| crystal | symmetry | system | method | remark | result | experimental value |
|---|---|---|---|---|---|---|
| trigonal IrPbRbH6 | P3m1 | - | r2SCAN | without LO-TO splitting | highest optical phonon frequency at Γ 2064 1/cm | - |
| cubic Fe3Mn | Pm-3m | - | WC | - | net spin moment 2.68 μ_B/atom | - |
| tetragonal Ca2SiTe4 | I-42m | - | GAM | without LO-TO splitting | highest optical phonon frequency at Γ 349 1/cm | - |
| SnGeSeTe | R3m | - | PBEsol | - | modulus of rigidity (Hill average) 29.31 GPa; Hill Young's modulus E_H 71.97 GPa; c11 95.67 GPa; c12 22.07 GPa; c13 29.21 GPa | - |
| trigonal TiMgTeO6 | P312 | - | PBEsol | - | average electron effective mass 0.59 m₀ | - |
| rhombohedral Cu2Ti2C | R-3m | - | r2SCAN | - | DOS within ~0.2 eV of E_F 0.552 states/eV per atom; Drude plasma energy ħω_p averaged over directions 2.895 eV; ab-plane unscreened plasma frequency 3.053 eV; ħω_p,c 2.549 eV; ⟨ρλ⟩ (orientational average) 17.33 10⁻¹⁶ Ω m²; ρ_0λ within the basal plane 16.45 10⁻¹⁶ Ω m² | - |
| L12 FePt3 | Pm-3m | - | r2SCAN+SOC | not the ground state | DOS within ~0.2 eV of E_F 0.760 states/eV per atom; maximum local spin moment 3.498 μB; maximum absolute local orbital moment 0.073 μB | ordered moment = 3.3 μB (Cu3Au type, for Fe, 0 K, saturation moment) |
| tetragonal Rh2MgB2 | I4/mmm | - | r2SCAN | - | electrical resistivity at 300 K 14.3 uOhm cm | - |
| orthorhombic ScSbO4 | Cmmm | +1.6% strain along the [010] axis, no transverse cell relaxation | HSE06+BSE | - | BSE refractive index at 589 nm 2.060 | - |
| Ba2AlSi | Amm2 | - | LAK | doubtful: it includes the strain energy of another functional's geometry | formation energy per atom -0.32 eV per atom | - |
| wurtzite BeO | P63mc | -2.25% uniaxial strain along [0001], other dimensions held | WC | - | calculated band gap 7.54 eV | unstrained BeO (bromellite, P63mc): band gap = 10.2 eV |
| orthorhombic Sc3SeP2 | Immm | - | PBEsol | - | Debye temperature derived from elastic moduli 506.8 K | - |
| L12-ordered Cu3Ag | - | - | HSEsol | - | bulk modulus B_0 133 GPa | - |
| trigonal OsV2 | P-3m1 | - | r2SCAN-L | - | DOS within ~0.2 eV of E_F 0.557 states/eV per atom | - |
| rhombohedral Ti2HgZnO6 | R3 | - | r2SCAN | doubtful | average electron effective mass 1.75 m₀ | - |
| tetragonal Nb4Ta3 | I4/mmm | biaxially strained by -0.75% in the (110) plane | PET-OMat-S (machine-learned potential) | - | ΔE vs. the undeformed cell 0.707 meV atom⁻¹; direction-averaged in-plane stress σ_ip (positive for tension) -0.746 GPa | - |